Calculated properties

r²SCAN predicts that Li3Tl5Sb (space group P63/mcm) has an average volume per atom of 25.4 Å³/atom.
r²SCAN gives Ta2V3Ga (space group Amm2) a formation enthalpy of -0.22 eV/atom.